Calculations on the (100) surface of ZrCoH3 in Cmcm (7.1 Å film) with DFT-PBE yield a distance between the film's outermost nuclei of 5.791 Å and a shortest distance between two atoms of 1.605 Å.